{"formula": "rhombohedral Y₃C", "sg": "R3̄m, No. 166", "case": "(112̄0) slab, 3.5 Å film", "xc": "r²SCAN", "mean distance to the nearest neighbour [Å]": 2.576, "distance between the film's outermost nuclei [Å]": 1.835, "shortest distance between two atoms [Å]": 2.268}
{"formula": "PtAl4Si", "sg": "R-3m", "case": "(10-10) surface, 7.3 Å film", "xc": "r²SCAN", "mean distance to the nearest neighbour [Å]": 2.491, "distance between the film's outermost nuclei [Å]": 6.096, "shortest distance between two atoms [Å]": 2.411}
{"formula": "W2Co3Ni3", "sg": "R32", "case": "(10-10) surface, 9.7 Å film", "xc": "r²SCAN", "mean distance to the nearest neighbour [Å]": 2.349, "distance between the film's outermost nuclei [Å]": 8.269, "shortest distance between two atoms [Å]": 2.282}
{"formula": "Cu₂SiS₃", "case": "(010) surface slab, about 11 Å thick (on the ordered crystal's own axes), with O for the outermost S", "xc": "GGA-PBEsol", "mean distance to the nearest neighbour [Å]": 1.970, "height between the outermost atoms [Å]": 7.900, "distance from a replaced site to the nearest atom of the rest of the film [Å]": 1.618}